Ga2O3 in the amorphous phase, O atom (of a hydroxyl; neighbours Ga at 1.89 Å (which has 4 O), Ga at 1.94 Å (5 O); H at 0.998 Å; 1.0 Å from the defect) at an O vacancy holding two H (charge +2; as one H on metal and a hydroxyl; the missing O was bonded to 3 Ga; nearest metals Ga at 1.8 Å, Ga at 1.9 Å, Ga at 2.2 Å, Ga at 2.8 Å and Ga at 2.9 Å) / r²SCAN (remark: such values missed their lab check; a learned potential made the glass) / ¹⁷O QCC (C_Q): 4.71 MHz / electric field gradient asymmetry parameter: 0.67